First-principles data

Formula	Space group	Case	Functional	Remark	Result
BiAlPAs	Pmm2	-	PBE	doubtful	N(E) within ~0.2 eV of E_F 0.173 states/eV per atom
MoReSe₄	P6̄m2	4.5 GPa	LDA	-	N(E) within ~0.2 eV of E_F 0.468 states/eV per atom
ordered Zr₀.₂Ti₀.₈N	I4/m	-	r2SCAN	-	N(E) within ~0.2 eV of E_F 0.415 states/eV per atom
WVC2	Pmm2	-2.25% biaxial strain in the (100) plane, other dimensions held	revPBE	-	N(E) within ~0.2 eV of E_F 0.716 states/eV per atom; average v_F 3.085 10⁵ m/s; strain energy 24.05 meV atom⁻¹; average in-plane stress (tensile positive) -18.07 GPa